Task: estimate the HSE06 with spin-orbit coupling result for orthorhombic K₂PbIn₂O₆ in No. 63.
Answer: offset of the lowest direct bandgap above the fundamental bandgap (HSE06 hybrid functional with spin–orbit interaction) 0.05 eV and E_g(HSE06) − E_g(HSE06+SOC) -0.01 eV

Q: What does r2SCAN give for cubic Ti₆AuZn in No. 200?
A: The max. atomic moment is 0.38 Bohr magnetons, the volume magnetization μ_0M is 0.00 T, the modulus of the electron spin polarization P(E_F) is 0.00 % and the ferromagnetic stabilization energy relative to the lowest competing magnetic order is -6 meV per magnetic atom.

Task: estimate the r2SCAN result for orthorhombic TaCoNi₂ in No. 38.
Answer: net magnetic moment μ 0.00 μ_B/atom

Task: estimate the HSE06 result for TiSn9O20 in C2/m.
Answer: calculated E_g^SOC 3.27 eV

Task: estimate the r2SCAN result for hexagonal Ce₅Si₃ in No. 193.
Answer: E_f -0.61 eV/atom

Task: estimate the r2SCAN+rVV10 result for the rhombohedral Tl₂PbCr₂O₈ (0001) surface in No. 166 (remark: the crystal distorts in a learned potential).
Answer: CBM depth below vacuum (semi-local functional) 3.79 eV and ionisation potential from a semi-local functional 5.93 eV

Q: What does evGW0 from r2SCAN give for monoclinic Ba₅Sb₂O₂ in No. 12?
A: The E_g^dir (evGW₀) is 2.05 eV.

Q: What does the study of doping limits (r2SCAN, against HSE06's band edges) give for TiGe2O6 in P-31m?
A: The E_pin(p-type) − E_VBM is 1.33 eV and the n-type Fermi-level limit below E_C is 0.13 eV.

Task: estimate the r2SCAN result for monoclinic V₂Mo₂C₃ in No. 12.
Answer: E_f -0.35 eV/atom

Task: estimate the r2SCAN result for monoclinic RbHf₅Te₈ in No. 12.
Answer: E_f -0.97 eV/atom

Q: What does r2SCAN+U give for lyonsite-type Li₂Zn₂Mo₃O₁₂?
A: The crystallographic density D_x is 4.44 g/cm³ and the energy relative to the most stable decomposition products is -2 meV atom⁻¹.

Q: What does r2SCAN give for the monoclinic ScZr₄N (100) surface in No. 15?
A: The electron work function is 3.48 eV.

Q: What does r2SCAN+U, with HSE06's ε∞ give for MnZr(BO3)2 in R-3?
A: The static relative permittivity is 13.2.

Task: estimate the r2SCAN result for the (010) surface of Y2GaGe2 in Immm.
Answer: surface energy σ 0.93 J/m^2

Task: estimate the r2SCAN result for the tetragonal Ca₅Sn₃O (100) surface in No. 140.
Answer: surface energy σ 0.64 J/m^2

Task: estimate the r2SCAN result for the neutral Cu vacancy in tetragonal Cu₂InGaTe₄ in No. 82 (Cu-rich).
Answer: formation energy E_f 0.19 eV

Task: estimate the r2SCAN result for tetragonal CaCu₄P₃ in No. 123.
Answer: crystallographic density D_x 5.48 g/cm³, energy relative to the most stable decomposition products -1 meV atom⁻¹, cohesive energy 3.95 eV/atom and DOS at the Fermi level 0.27 per eV per atom

Q: What does r2SCAN+U give for the (11-20) surface of pyrophanite (MnTiO3) in R-3 (on: cation)?
A: The adsorption energy of CO at a cation site is -0.46 eV.

Q: What does r2SCAN give for monoclinic Mn₅Fe₅Ga₂ in No. 12?
A: The net magnetic moment μ is 1.86 μ_B/atom.

Q: What does r2SCAN give for the monoclinic BaYF₅ (111) surface in No. 15?
A: The surface energy σ is 0.58 J/m^2.

Q: What does r2SCAN+rVV10 give for orthorhombic Mg₂GaPN₄ in No. 31?
A: The vertical energy gap from the conduction band edge to the next band up is 1.54 eV, the smallest energy separation to the next band among states near the valence band maximum is 0.41 eV, the hole effective mass in the lightest direction is 0.71 m_0, the hole effective mass in the heaviest direction is 11.7 m_0, the energy separation between the VBM and the opposite-spin valence band edge is 0.00 eV and the VB1–VB2 splitting at the VBM is 0.55 eV.

Task: estimate the r2SCAN result for orthorhombic Mn₂Co₃Ga in No. 65.
Answer: E_f -0.17 eV/atom

Q: What does a hydrogen-like model (on r2SCAN+rVV10's band mass) give for interstitial Cd in tetragonal ordered Hg₀.₅Cd₀.₅Te in No. 115 (remark: a hydrogen-like estimate)?
A: The donor ionisation energy E_C − E_D calculated with DD-RSH-CAM is 0.00 eV and the min(E_T − E_V, E_C − E_T) for the deepest defect level in DD-RSH-CAM is 0.01 eV.

Task: estimate the derived from HSE06, and from the study of self-trapping (r2SCAN, with the carrier's self-interaction removed), with any spin-orbit correction result for monoclinic YScO₂(O₂) in No. 8.
Answer: calculated bandgap with any SOC correction, minus the depth of the hole polaron level 3.62 eV